Calculated properties

formula; space group; method; result
La2Pt2Cu; Immm; r2SCAN; "n(Cu 3d) per atom summed over filled states 9.7; normalized first moment of the occupied Cu 3d projected density of states about E_F -2.74 eV"
RbNaLiSb; R3m; r2SCAN+rVV10; atomic volume 35.0 A^3/atom
PtAuSn2; P-3m1; r2SCAN; "CIE L* 87; CIELAB a* -2; colour coordinate b* 5; CIELAB chroma C* 5"
KRhCdH6; P312; r2SCAN shifted to the HSE06 gap; "lowest photon energy with direct absorption coefficient α_dir ≥ 1 μm⁻¹ 4.36 eV; calculated absorption onset energy minus bandgap 1.11 eV; lowest photon energy with direct absorption coefficient α_dir ≥ 10 μm⁻¹ 5.03 eV; α at 589 nm (direct transitions only) 0.00 per μm; ideal solar cell efficiency for a 0.5 μm thick absorber with direct absorption only 0.0 %"
LuFePoO6; P-31c; r2SCAN+U; "n(Po 6p) per atom summed over filled states 1.3; normalized first moment of the occupied Po 6p projected density of states about the VBM -4.86 eV; n(O 2p) per atom summed over filled states 5.0; normalized first moment of the occupied O 2p projected density of states about the VBM -2.33 eV"
TlCuTcBr6; P312; r2SCAN+rVV10; separation of the two highest valence bands in the VBM spin channel 0.01 eV
Hg2TeBr3; P2_1/c; r2SCAN+rVV10; "electron effective mass m_e* at 16° from the (001) normal 0.57 m0; effective mass of electrons along the crystallographic b axis 0.94 m0; electron m* at 16° relative to the a axis 1.1 m0"
CsCl-type ScCd; -; r2SCAN; atomic volume 21.8 A^3/atom